According to r2SCAN+U, CsNpV2O8 in C2/m has a site-projected magnetic moment of Np of 1.76 μB. At the r2SCAN+rVV10 level, Rb2Mn2USe6 in C2/m shows a site-projected magnetic moment of Mn of 4.14 μB and a site-projected magnetic moment of U of 1.58 μB. At the r²SCAN level, Y4PdTe in Pnma shows a site-projected magnetic moment of Pd of 0.08 μB. According to r2SCAN+rVV10, K3Ce2TiSe6 in C2/m has a site-projected magnetic moment of Ce of 1.01 μB and a site-projected magnetic moment of Ti of 0.87 μB. According to r²SCAN, Fr2RbYbF6 in Fm-3m has a site-projected magnetic moment of Yb of 0.96 μB. According to r2SCAN+U, Li2LaCeF8 in I-4 has a site-projected magnetic moment of Ce of 0.95 μB. According to r²SCAN, TiCoGe in Pnma has a site-projected magnetic moment of Co of 0.91 μB. According to r²SCAN, Li2PaUN4 in I-4m2 has a site-projected magnetic moment of U of 0.92 μB.